Simulation summary

At the r2SCAN level, PtAu3 (Pm-3m, No. 221) (in the PtPd3 lattice) shows a lowest zone-center optical phonon frequency (negative if imaginary) of 126.1 cm⁻¹, a λep of 0.101 and a mean free path le of conduction electrons at 300 K of 47.51 nm. According to HSE12, Ti2Sn (P6_3/mmc, No. 194) ((0001) in-plane biaxial strain of +3%, no out-of-plane cell relaxation) has a lowest zone-center optical phonon frequency (negative if imaginary) of -123.0 cm⁻¹. At the PBEsol level, Sr2Sb2O2S3 (C2/m, No. 12) ((001) in-plane biaxial strain of +2.4%, no out-of-plane cell relaxation) shows a lowest zone-center optical phonon frequency (negative if imaginary) of -69.10 cm⁻¹. At the LDA level, In2Al2SbAs3 (P-4m2, No. 115) (uniaxial strain ∥ [001]: +0.75%) shows a lowest zone-center optical phonon frequency (negative if imaginary) of 36.26 cm⁻¹. According to PET-OMat-S (machine-learned potential), Ca2La4Pb2ON (I4/mmm) has a lowest zone-center optical phonon frequency (negative if imaginary) of 48.67 cm⁻¹. At the PET-OMAD-S (machine-learned potential) level, Ti2Pt2GeSi (P-4m2, No. 115) shows a lowest zone-center optical phonon frequency (negative if imaginary) of 105.0 cm⁻¹. At the PBEsol level, Ti4PtZn (Cmmm, No. 65) shows a lowest zone-center optical phonon frequency (negative if imaginary) of 49.63 cm⁻¹. According to HSE06, Pt2Mo-type VNi2 (Immm, No. 71) (uniaxial strain ∥ [001]: +3%) has a lowest zone-center optical phonon frequency (negative if imaginary) of 187.3 cm⁻¹.